Task: estimate the r2SCAN+rVV10 on rescaled rev-vdW-DF2 geometries result for In substituting for one Nb atom at a depth of 4.1 Å in Si-terminated NbSi2(10-12) (remark: the same calculation in rev-vdW-DF2 missed its lab check on pure metals).
Answer: ΔE for host + InH3(g) → host with In in place of one Nb + 3/2 H2(g) + Nb(s) 2.37 eV

Q: What does transition-state theory on optB88-vdW//r2SCAN+rVV10 give for the reaction Mo(C6H6)2 → C12H11Mo* + H* (by C-H scission) at a full inhibitor layer of aniline (bound by aniline → C6H6N* + ½ H2; 2.6 per nm²), less one molecule per cell, on Mo (110), bare (A = 1.54 nm², P = 10 Pa) (remark: not checked against measurements; a structure isn't fully relaxed; with estimated vibrations)?
A: The lg of the reactive collision probability at the surface at 250 °C is 0.0.

Q: What does rev-vdW-DF2//r2SCAN+rVV10 give for the reaction Al* + 3 F* + H(Me2amd)(g) → Al vacancy + AlF2(Me2amd)(g) + HF(g) (Me2amd = N,N'-dimethylacetamidinate) at a top Al atom (originally bonded to 3 F and 3 O) on fluorinated α-Al2O3 (0001) surface with an F coverage of 10.2 nm⁻² (after surface restructuring, in a cell of 1.37 nm²) (remark: r2SCAN+rVV10 missed its lab check on which materials etch; the starting site has a lower form; the surface has many rebuilt forms, and lower ones may exist)?
A: The overall reaction energy, normalized per atom removed is 3.67 eV.

Task: estimate the ωB97M-V//r2SCAN+rVV10 result for the SiH3(NiPr2)/monoclinic ZrO2(-111) adsorption system, bare surface (non-dissociative adsorption, θ = 0.75 nm⁻²) (remark: not checked against measurements).
Answer: adsorption energy E_ads (negative = exothermic) -1.35 eV

Task: estimate the DD-PBE0 on HSE06 geometries result for Al on Si's site next to Au on Si's site in diamond cubic Si (Fd-3m) (charge -1, spin 1/2, about Cs symmetry, nucleus: Au with 3 Si at 2.36 to 2.40 Å and 1 Al at 2.53 Å, part of the defect, 2.4 Å from the atom with the most spin).
Answer: Voronoi spin population of the atom 0.160 electrons

Q: What does harmonic transition-state theory on r2SCAN+rVV10//rev-vdW-DF2 give for Ti–ligand bond breaking in Ti(N(CH3)2)4* to form Ti(N(CH3)2)3* and N(CH3)2* on the Al-terminated Al3Ti(110) slab (remark: the same calculation in rev-vdW-DF2 missed its lab check on barriers; the barrier may be too low, as DFT didn't follow the whole path)?
A: The log10 k_fwd (s⁻¹) at 200 °C is 7.9, the log10 k_fwd (s⁻¹) at 300 °C is 8.9, the log10 k_fwd (s⁻¹) at 400 °C is 9.6, the log₁₀(k_−1/s⁻¹), reverse step, per site with θ = 1 for each reacting adsorbate, T = 300 °C is -4.3 and the log10 of the reactive uptake coefficient per gas-surface collision at T = 300 °C is -0.4.

Task: estimate the rev-vdW-DF2//r2SCAN+rVV10 result for the reaction CH3(g) + H* → CH4(g) (abstraction by a radical) at a surface P atom on H-terminated InP(001)-(2×2) (one hydrogen atom per dimer, 1.39 nm² surface cell) (remark: r2SCAN+rVV10 missed its lab check on barriers).
Answer: transition-state energy relative to the adsorbed state -0.02 eV, apparent barrier referenced to separated reactants -0.16 eV, Ea,rev (from adsorbed products) 1.54 eV and overall energy barrier including desorption (largest rise from any state to a later one) 0.17 eV

Task: estimate the PBE0-D3(BJ)/SMD//B3LYP-D4 result for GeH(SiH3)F-H + H2O (aqueous Ge-H cleavage, SiGe cluster model) (3 additional explicit water molecules, pure water, associative mechanism) (remark: this method missed its lab check; the change with temperature is unreliable; ωB97M-V's barriers for Ge and SiGe are far above those from measured etch rates).
Answer: base-10 logarithm of the per-bond Eyring rate (s⁻¹) in neat water at 80 °C -6.8 and base-10 logarithm of the per-bond Eyring rate (s⁻¹) in neat water at 160 °C -4.6

Q: What does r2SCAN ΔSCF on r2SCAN+rVV10 geometries give for a surface Zn atom (bonded to 3 O, and to Cl of the adsorbate; 1.7 Å below the adsorbate-free surface's top heavy atom) beside reacted SiCl4 (split into Cl3Si (on O and Zn) and Cl (on Ga)) on bare amorphous InGaZnO4 (coverage 0.86 per nm²) (remark: its lab check passed, but had no case like this; one small patch, and a learned potential made the glass; its calibration, in a metal, may not carry over; other products may be lower)?
A: The Zn 2p3/2 XPS binding energy referred to the vacuum level of the surface before adsorption and calibrated to a single measured peak is 1027.64 eV.

Q: What does PBE0-D3(BJ)//ωB97X-D3(BJ) give for the gas-phase ion-pair formation e⁻ + H2NCH2CH2NH2 → NH2CH2CH2NH⁺ (rearranged) + H⁻ + e⁻ (parent molecule: ethylenediamine) (remark: not checked against measurements)?
A: The 0 K thermochemical threshold energy is 8.54 eV.

Q: What does HSE06 on r2SCAN geometries give for an O atom (bonded to 4 Zn; 3.84 Å from the defect) at interstitial H (charge +1; as a hydroxyl; nearest metals Zn at 2.5 Å, Zn at 2.6 Å, Zn at 2.6 Å, Zn at 2.7 Å and Zn at 2.7 Å) in amorphous In-Zn oxide (In:Zn = 1:1) (remark: such values missed their lab check; a learned potential made the glass; the structure isn't a minimum in HSE06; includes a lasting rearrangement of the glass)?
A: The electric quadrupole coupling constant C_Q of the O-17 nucleus is 0.97 MHz.

Q: What does DFT (r2SCAN) give for an O atom (bonded to 3 In; 2.83 Å from the defect) at interstitial H (charge -1; as a hydroxyl; nearest metals In at 2.6 Å, In at 2.6 Å, In at 2.6 Å, In at 2.7 Å and In at 3.4 Å) in amorphous In-Ga-Zn oxide (In:Ga:Zn = 10:1:1) (remark: not checked against measurements; a learned potential made the glass; it may ionize in a larger cell; metals trap two of the electrons, and in HSE06 such forms are almost never as stable as charge +1; without the cell's charged background, about 0.2 eV higher per unit of positive charge; with the core hole its sign may differ)?
A: The O 1s binding energy shift without final-state effects, relative to the O average in the defect-free film is -0.29 eV and the O 1s BE shift (initial state only, same atom, defective minus pristine) is -0.40 eV.

Task: estimate the rev-vdW-DF2 result for SiClOC(CH3)(CHC(CH3)(O)) adsorbed on Ru/Si-terminated CsCl-type RuSi(110).
Answer: d_O–Si of the adsorbed species 1.74 Å and d_Si–Cl of the adsorbed species 2.09 Å

Task: estimate the r2SCAN-D4//ωB97X-D3(BJ) result for the gas-phase dissociative ionization e⁻ + Nb(OEt) → Nb + OEt⁺ (rearranged) + 2 e⁻ (remark: not checked against measurements).
Answer: 0 K thermochemical threshold energy 10.50 eV

Q: What does scalar-relativistic PBE0 give for a neutral Cu atom interacting with a neutral Ge atom in vacuum (lowest state found, impact parameter b = 0, vs. Ecm) (remark: not checked against measurements)?
A: The distance of closest approach r0 at E = 1 eV is 1.717 Å, the distance of closest approach r0 at E = 3 eV is 1.624 Å, the distance of closest approach r0 at E = 10 eV is 1.445 Å, the distance of closest approach r0 at E = 30 eV is 1.232 Å, the distance of closest approach r0 at E = 100 eV is 0.995 Å and the distance of closest approach r0 at E = 300 eV is 0.785 Å.

Q: What does LC-ωPBE-D3(BJ)/SMD//B3LYP-D4 give for the aqueous cleavage of the Si-N bond of Si(OH)2-NH in the ring Si(OH)2NH(SiH2NH)3 (a cluster model of silicon nitride) by F⁻ (3 additional explicit waters, etchant concentration 1 mol/L, associative mechanism, alternative to the lowest-energy path located) (remark: this method missed its lab check; ωB97M-V's Si-N barriers are far below those from measured etch rates)?
A: The largest free energy barrier at 25 °C measured from the reactants or any preceding minimum is 83.8 kJ mol⁻¹.

Task: estimate the DFT (r2SCAN) result for an In atom (bonded to 6 O; 2.72 Å from the defect) at interstitial H (charge +1; as a hydroxyl; nearest metals In at 2.5 Å, In at 2.7 Å, In at 2.7 Å, Ga at 2.8 Å and Ga at 2.9 Å) in In-Ga-O in the amorphous phase (In:Ga at. ratio 3:1) (remark: such values missed their lab check, which had only other elements; a learned potential made the glass; includes a lasting rearrangement of the glass).
Answer: QCC C_Q for In-115 134 MHz and η (EFG) 0.61

Q: What does LAK + Boltzmann transport with a constant relaxation time give for BaCu8P4 (I4/m, #87) (cell and coordinates from the r²SCAN meta-GGA) (remark: the same calculation in r2SCAN missed its lab check on Hall coefficients for a constant mean free path; so anisotropic that a polycrystal's value can lie far from the mean)?
A: The initial slope dρ_H/dB of the ordinary Hall resistivity for B ∥ a at 295 K (negative if electron-like) is 2.89 ×10⁻¹⁰ m³/C, the low-field ordinary Hall coefficient RH at 295 K for B ∥ c is 10.0 ×10⁻¹⁰ m³/C and the ordinary Hall effect (OHE) coefficient averaged over orientations at 295 K (weak field, negative for electrons) is 5.26 ×10⁻¹⁰ m³/C.

Q: What does DFT (r2SCAN) give for magnesium at the commensurate interface between Cu(111) and the Ta-terminated (0001) surface of trigonal Ta2N (solute coverage 1 atom per 0.72 nm², 13:9 coincidence cell, 13.9° rotation, Ta2N strained -1.2% and -1.2%) (remark: not checked against measurements; an idealized interface, with no sites tried inside the Ta2N; the conductor would break within itself first)?
A: The free-surface segregation energy of a solute from a substitutional site in bulk Cu to the Ta2N fracture surface (negative if bound) is -0.46 eV.

Task: estimate the PBEsol on rescaled r2SCAN geometries result for a self-supporting film (orientation (110), thickness 0.88 nm) of Cu (Fm-3m, #225) (7-atomic-layer-thick film) (remark: not checked against measurements).
Answer: per-atom excess energy E_exc vs. bulk (0 K) 0.300 eV per atom and effective surface energy γ_eff at 0 K (excess energy per nominal area) 1.88 J/m^2

Task: estimate the harmonic transition-state theory on optB88-vdW//rev-vdW-DF2 result for Al(CH3CH(CH2)CH3)2* + RhCl3* → Al(CH3CH(CH2)CH3)2Cl* + RhCl2* on the Al/Rh-terminated RhAl(110) surface (remark: the same calculation in rev-vdW-DF2 missed its lab check on barriers).
Answer: log10 of the site-normalized forward rate constant in s⁻¹ at unit coverages, 200 °C 5.5, log10 of the site-normalized forward rate constant in s⁻¹ at unit coverages, 300 °C 6.9 and log10 of the site-normalized forward rate constant in s⁻¹ at unit coverages, 400 °C 7.8

Task: estimate the DFT (r2SCAN) result for interstitial H (H_i) in GaN (charge-state-specific ground-state geometry) (remark: not checked against measurements).
Answer: lowest eigenvalue of the elastic dipole tensor in charge state -1, with the Fermi level at the VBM (positive for lattice expansion) 2.5 eV, middle of the three eigenvalues of the elastic dipole P, charge state q = -1, Fermi level pinned at the VBM, P > 0 for expansion 2.5 eV and maximum eigenvalue of the elastic dipole tensor Pij for q = -1 and EF = E_VBM (positive = expansive) 9.1 eV

Task: estimate the PBE0-D3(BJ)/SMD//B3LYP-D4 result for the aqueous Si(OH)3-NHCH3 + F⁻ reaction (Si–N cleavage, SiCN cluster model) (3 additional explicit H₂O, etchant at 1 mol L⁻¹, associative reaction path) (remark: this method missed its lab check).
Answer: G_rel of the reactant complex (RC) at 25 °C, with the infinitely separated reactants set to zero 21.4 kJ mol⁻¹, Gibbs free energy of the first transition state (Si-F bond formation) relative to the separated reactants at 25 °C 45.2 kJ mol⁻¹, ΔG(INT1, adduct) at 25 °C relative to separated reactants 40.6 kJ mol⁻¹, G(TS2) − G(separated reactants) for H transfer at 25 °C 38.5 kJ mol⁻¹, free energy of intermediate 2 (an adduct) with respect to the isolated reactants at 25 °C 20.3 kJ mol⁻¹ and relative Gibbs energy of the third transition state (hydrogen transfer, 25 °C, separated reactants = 0) 22.1 kJ mol⁻¹

Task: estimate the ωB97M-V//ωB97X-D3(BJ) result for electron-attachment-induced dissociation of gaseous BrCl into Cl⁻ and a neutral bromine atom (remark: not checked against measurements).
Answer: 0 K thermochemical threshold energy -1.43 eV